compound  symmetry  case  method  remark  result
gamma′-Co3Ta  -  chromium incorporated on the tantalum sublattice, 1 in 8  N12  -  density of electronic states g(E) within roughly 0.4 eV on either side of the Fermi level 1.071 states/eV per atom
AuY2Si2  P4/mbm  -  r2SCAN  -  formation energy per atom -0.86 eV/atom
Y3O4Br  Cmcm  iodine incorporated on the bromine sublattice, 25% I  HSE06  -  unit cell dimension a 4.076 Å; cell length b 11.74 Å; lattice constant c 11.60 Å; doped-site bond distance d_avg, averaged over the 24 nearest neighbours 3.616 Å; volume change per atom 0.800 %
Rh4VMg3  R-3m  (10-10) facet, 3.7 Å film  HISS  -  electron work function 3.95 eV
Ga2Rh2Y  Cmme  tin incorporated on the gallium sublattice (4-fold site), 1 in 12  HSE03  -  density of electronic states g(E) within roughly 0.4 eV on either side of the Fermi level 0.415 states/eV per atom
CuB2SnO6  P-1  -  AK13  -  largest atomic spin magnetic moment 0.710 μ_B
Pd4Sr2GeAs3  P-4m2  neutral arsenic vacancy (4-fold site), 30-atom cell, from the pure elements  AM05  doubtful: it includes the strain energy of another functional's geometry  defect formation enthalpy ΔHf 1.69 eV
Mo2Ti  P-3m1  (0001) facet, 8.3 Å film  PBEsol  -  density of electronic states g(E) within roughly 0.2 eV on either side of the Fermi level 1.027 states/eV per atom
CuNiCoTi  -  (110)-oriented slab, about 8 Å thick, with Ag for the outermost Cu  PBEsol  -  density of electronic states g(E) within roughly 0.2 eV on either side of the Fermi level 0.817 states/eV per atom; spin polarization near the Fermi level -21.58 %; largest atomic spin magnetic moment 0.455 μ_B
Zn2Cu4Si2S6TeSe  Pm  -  PBEsol  -  electron effective mass m* 0.17 mₑ
BiSc2Ba3O9  P-3m1  strontium incorporated on the barium sublattice (site 2 of 2), 1 in 6  r²SCAN+SOC  doubtful: it includes the strain energy of another functional's geometry  energy of substitution 0.26 eV
Zr2NaAsTe2  R-3m  -  rMS-RPBEl  -  density of electronic states g(E) within roughly 0.2 eV on either side of the Fermi level 0.290 states/eV per atom
NiPtSb4  P2/m  -  r2SCAN  -  formation energy per atom -0.35 eV/atom
Rh2Si  Pnma  (0 0 1) facet, 11.1 Å film  r2SCAN  -  density of electronic states g(E) within roughly 0.2 eV on either side of the Fermi level 0.724 states/eV per atom
CrMgCs2H6  P-3m1  neutral cesium vacancy, 30-atom cell  revTPSS  -  total spin moment ms of the cell 7 μ_B; largest atomic spin magnetic moment 2.297 μ_B
SrTiF6  Fm-3m  (001) surface, 12.8 Å film  optB88-vdW  -  VBM depth below vacuum 9.11 eV
AlGa2Mn3  Cmmm  (1 0 0) facet, 7.6 Å film  LDA  -  electron work function 4.45 eV
TaNb4Ru5  P4/m  (101) surface, 11.2 Å film  r2SCAN  -  mean NN distance 2.579 Å; film thickness (nucleus to nucleus) 10.46 Å; shortest interatomic distance d_min 2.463 Å
Y2Ir2O7  Fd-3m  P substituting for O (next to 2 Ir), 1 in 28  PBEsol  -  energy of substitution 4.53 eV
InK4Br5  I4/m  (0 0 1) facet, 13.1 Å film  HISS  doubtful: it includes the strain energy of another functional's geometry  surface energy γ 0.10 J/m²
Ge2Si7C  Cm  -  r2SCAN  -  cell volume per atom 18.8 Å³ per atom
K2NaCrH6  Fm-3m  (110) surface, 5.7 Å film  PBEsol+DMFT  -  largest long-lived d-shell local moment in the paramagnetic state 3.319 μ_B; largest equal-time local magnetic moment of any d shell 3.494 μ_B
NbHf2TiC4  R3m  neutral titanium on the niobium site, 32-atom cell, from the pure elements  r2SCAN  -  defect formation enthalpy ΔHf -0.55 eV
SnSi4Ge4C  Cm  -  mBEEF  doubtful: it includes the strain energy of another functional's geometry  enthalpy of mixing ΔH_mix from the Cm end members SnSi8C and SnGe8C -19.61 meV per atom